Within r2SCAN, tetragonal (P42/nmc) HfO2 with Mn on 6.25% of the cation sites and compensating vacancies on 3.12% of the O sites (stress-free, one quasi-random Hf30Mn2O62 cell) (remark: the same calculation in r2SCAN+rVV10 missed its lab check; the tetragonal cell is distorted, and is tetragonal only on average) is found to have an E − E_Pca2_1 of 17.8 meV per formula unit. monoclinic (P21/c) Hf0.5Zr0.5O2 with Y on 6.25% of the cation sites and Ta on 6.25% of the cation sites (stress-free, one quasi-random Hf14Zr14Y2Ta2O64 cell) was studied in r2SCAN (remark: not checked against measurements), where its E − E_Pca2_1 equals -49.0 meV per formula unit. dual cation-doped m-HfO2 (P21/c) with Y on 3.12% and Sc on 3.12% of cation sites and charge-compensating vacancies on 1.56% of O sites (cell and ions relaxed to zero stress, single Hf30YScO63 SQS cell) was studied in r2SCAN (remark: not checked against measurements), where its E − E_Pca2_1 equals -56.6 meV per formula unit. Si-doped monoclinic Hf0.5Zr0.5O2 (P21/c) with 6.25% of cation sites doped and uncompensated O vacancies on 3.12% of O sites (cell and ions relaxed to zero stress, single Hf15Zr15Si2O62 SQS cell) was studied in r2SCAN (remark: not checked against measurements; the polar phase is strongly distorted), where its E − E_Pca2_1 equals -39.4 meV per formula unit. Within PBEsol, HfO2 with the monoclinic P21/c structure, Sc acceptors on 18.8% of the cation sublattice, O-site vacancies (4.69%) providing charge compensation (cell and ions relaxed to zero stress, single Hf26Sc6O61 SQS cell) (remark: not checked against measurements; the polar phase is strongly distorted; a more distorted form of the stress-free polar phase is lower) is found to have an E − E_Pca2_1 of -60.3 meV per formula unit. t-ZrO2:Gd (P42/nmc) with 6.25% Gd on the cation sublattice and 1.56% charge-compensating V_O on the O sublattice (cell and ions relaxed to zero stress, single Zr30Gd2O63 SQS cell) was studied in HSE06 on r²SCAN+rVV10 geometries (remark: the same calculation in r2SCAN+rVV10 missed its lab check), where its E − E_Pca2_1 equals 5.7 meV per formula unit. HfO2 with the monoclinic P21/c structure, Cd acceptors on 9.38% of the cation sublattice, O-site vacancies (4.69%) providing charge compensation (cell and ions relaxed to zero stress, single Hf29Cd3O61 SQS cell) was studied in r²SCAN+rVV10 (remark: not checked against measurements), where its E − E_Pca2_1 equals -17.9 meV per formula unit. Sn-doped monoclinic HfO2 (P21/c) with 6.25% of cation sites doped and uncompensated O vacancies on 1.56% of O sites (cell and ions relaxed to zero stress, single Hf30Sn2O63 SQS cell) was studied in r2SCAN (remark: not checked against measurements), where its E − E_Pca2_1 equals -48.2 meV per formula unit. tetragonal (P42/nmc) Hf0.5Zr0.5O2 co-doped with Al on 6.25% and Y on 6.25% of the cation sites, with compensating vacancies on 3.12% of the O sites (cell and ions relaxed to zero stress, single Hf14Zr14Al2Y2O62 SQS cell) was studied in r2SCAN (remark: the same calculation in r2SCAN+rVV10 missed its lab check; the tetragonal cell is distorted, and is tetragonal only on average), where its E − E_Pca2_1 equals -52.5 meV per formula unit. Within r²SCAN+rVV10, dual cation-doped m-HfO2 (P21/c) with Al on 6.25% and Y on 6.25% of cation sites and charge-compensating vacancies on 3.12% of O sites (cell and ions relaxed to zero stress, single Hf28Al2Y2O62 SQS cell) (remark: not checked against measurements; the polar phase is strongly distorted) is found to have an E − E_Pca2_1 of -32.7 meV per formula unit. (Sc, Nb) co-doped monoclinic ZrO2 (P21/c) with 6.25% Sc and 6.25% Nb on the cation sites (cell and ions relaxed to zero stress, single Zr28Sc2Nb2O64 SQS cell) was studied in r²SCAN+rVV10 (remark: not checked against measurements), where its E − E_Pca2_1 equals -34.5 meV per formula unit. Within LDA, dual cation-doped m-Hf0.5Zr0.5O2 (P21/c) with Gd on 6.25% and Ce on 3.12% of cation sites and charge-compensating vacancies on 1.56% of O sites (cell and ions relaxed to zero stress, single Zr15Hf14Gd2CeO63 SQS cell) (remark: not checked against measurements) is found to have an E − E_Pca2_1 of -19.9 meV per formula unit. Within r2SCAN, monoclinic (P21/c) ZrO2 with Co on 3.12% of the cation sites and compensating vacancies on 1.56% of the O sites (stress-free, one quasi-random Zr31CoO63 cell) (remark: not checked against measurements) is found to have an E − E_Pca2_1 of -51.6 meV per formula unit. antipolar orthorhombic (Pbca) ZrO2 with Ce on 6.25% of the cation sites, with the dopants filling adjacent cation planes in turn, normal to the polar phase's c axis (no external stress, supercell composition Zr30Ce2O64) was studied in r2SCAN (remark: not checked against measurements), where its E − E_Pca2_1 equals -7.1 meV per formula unit. Within r2SCAN, Y-Nb co-doped Pbcn HfO2 (12.5 cat.% Y, 12.5 cat.% Nb) (cell and ions relaxed to zero stress, single Hf24Y4Nb4O64 SQS cell) (remark: not checked against measurements) is found to have an E − E_Pca2_1 of 8.8 meV per formula unit. tetragonal HfO2 in P42/nmc with Si on 6.25% of cation sites, dopants filling adjacent cation planes in sequence, normal to c of the polar phase (no external stress, supercell composition Hf30Si2O64) was studied in LDA (remark: the same calculation in r2SCAN+rVV10 missed its lab check; the tetragonal cell is distorted, and is tetragonal only on average), where its E − E_Pca2_1 equals -15.1 meV per formula unit.